First-principles data

[HSE06] tetragonal Ba2PbSn2O7 [I4/mmm], at 10 GPa: a-axis length = 4.030 Å, lattice parameter c = 20.92 Å, volumetric mass density = 8.125 g/cm³, average distance from each atom to its closest neighbor = 2.170 Å, ⟨dNN⟩ (Pb site, 12-fold coordination) = 2.828 Å
[r²SCAN] SnMoO4 [I41md]: E_f = -2.0 eV/atom
[SevenNet-l3i5 (machine-learned potential)] tetragonal LaAu2O4 [I4_1/a]: G_VRH = 34.66 GPa, Hill Young's modulus EH = 95.39 GPa, elastic tensor component C11 = 170.5 GPa, elastic tensor component C12 = 93.97 GPa, elastic tensor component C13 = 106.6 GPa, elastic tensor component C33 = 210.0 GPa
[PET-OMAD-S+D3(BJ) (machine-learned potential)] wurtzite zinc(II) sulfide, +2.4% shear strain between [1-100] and [11-20]: strain-induced change in total energy = 1.105 meV atom⁻¹, σ_shear = 0.800 GPa
[revTPSS] orthorhombic ordered Ga0.2Al0.8As0.2Sb0.8 [Imm2] (remark: doubtful: it includes the strain energy of another functional's geometry): E_f = -0.1 eV/atom
[v2-sregTM] orthorhombic ZnInPO [Pmc2_1], -2.25% uniaxial strain along [100]: average DOS within approximately ±0.2 eV of the Fermi level = 0.069 states/eV per atom
[HSE06] monoclinic Cs2CaZn2S4 [C2/m]: lowest zone-center optical phonon frequency (negative if imaginary) = 42.45 cm⁻¹
[PET-OMat-S (machine-learned potential)] hexagonal Nb4LiAlC2 [P-6m2]: bulk modulus B = 88 GPa